{"formula": "tetragonal CoIr3 intermetallic", "sg": "I4/mmm", "xc": "HISS", "density of states within about 0.2 eV of the Fermi energy [states/eV per atom]": 0.457, "spin polarisation near the Fermi level [%]": -14.45, "maximum local spin moment [μB]": 2.426}
{"formula": "rhombohedral indium aluminum sulfide InAlS2", "sg": "R-3m", "xc": "optB88-vdW", "remark": "without LO-TO splitting", "top zone-centre optical mode [cm-1]": 378}
{"formula": "orthorhombic IrCoRhAl4 intermetallic", "sg": "Amm2", "case": "ε_biax = -1% in the (001) plane", "xc": "optB86b-vdW", "density of states within about 0.2 eV of the Fermi energy [states/eV per atom]": 0.410}
{"formula": "kesterite Cu2ZnGeTe4", "case": "+1.5% uniaxial deformation along [001]", "xc": "vdW-DF", "V/N [Å³/atom]": 31.0}
{"formula": "cubic ZnGa2S4 (zinc thiogallate)", "sg": "Fd-3m", "xc": "GGA-PBEsol", "conduction-band effective mass [m_e]": 0.44}
{"formula": "tetragonal CuAl2O4 (copper aluminate)", "sg": "P-42m", "xc": "MACE-MPA-0 (machine-learned potential)", "elastic stiffness c44 [GPa]": 51.53, "Hill-averaged Poisson ratio": 0.320}
{"formula": "rhombohedral barium bismuth hafnium oxide BaBi2HfO6", "sg": "R3", "case": "+2.25% shear, axes [0001] and [1-100]", "xc": "DD-r2SCANH", "calculated electronic band gap [eV]": 4.52}
{"formula": "monoclinic Au2Ag2Sn intermetallic", "sg": "C2/c", "xc": "TASK", "density of states within about 0.2 eV of the Fermi energy [states/eV per atom]": 0.253}